DFT results

zirconium diselenide in R-3m, pressure: 4 GPa by SOGGA11 -> computed bandgap 0.00 eV; vs observed: ZrSe2 (1T, P-3m1) at ambient pressure: band gap 1.1 eV
zirconium monosulfide in P-62m by HSE -> computed bandgap 0.00 eV; vs observed: ZrS (NaCl type, Fm-3m): band gap 0 eV (a metal, no gap)
K2HOCl in P2_1/m, uniaxial strain ∥ [001]: -1% by sX-LDA -> computed bandgap 5.07 eV
TiCu2Al in F-43m by HISS -> computed bandgap 0.00 eV